Computed values

r2SCAN+SOC gives a Sb atom occupying a Ge lattice site (SbGe) (site 5 of 8) in rhombohedral ordered Sn₀.₁₈₇₅Si₀.₃₁₂₅Ge₀.₅ [R3m, #160] (1 of 24 replaced) a density of states within about 0.4 eV of the Fermi level of 0.142 states/eV per atom.
DFT-HSE06 predicts that the neutral Ti self-interstitial (Tiᵢ) in tetragonal TiPt₅P [P4/mmm, #123] (28 atoms per supercell) has a density of states within about 0.4 eV of the Fermi level of 0.599 states/eV per atom.
DFT-PBEsol gives triclinic La₆BiAs₃Te₂ [P-1, #2] a density of states within about 0.4 eV of the Fermi level of 0.389 states/eV per atom.
BEEF-vdW predicts that Sb substituting for Sn (site 2 of 2) in AgCu5Sn2 [Pmm2] (25% Sb) has a density of states within about 0.4 eV of the Fermi level of 0.261 states/eV per atom.
DFT-PBEsol predicts that a La atom occupying a Sr lattice site (LaSr) in monoclinic SrRh₂As₂ [P2₁/c, #14] (1 of 8 replaced) has a density of states within about 0.4 eV of the Fermi level of 0.470 states/eV per atom.
DFT-r2SCAN predicts that tetragonal SrZn₂AlSi [I4mm, #107] has a density of states within about 0.4 eV of the Fermi level of 0.224 states/eV per atom.
mBEEF predicts that a neutral Ru vacancy in Ba3Ru2BiO9 [P-3m1] (30-atom cell) has a density of states within about 0.4 eV of the Fermi level of 0.567 states/eV per atom.
DFT (LDA) gives a neutral vacant Mo site (VMo) in monoclinic Ta₂WMoN₄ [P2/m, #10] (32 atoms per supercell) a density of states within about 0.4 eV of the Fermi level of 0.334 states/eV per atom.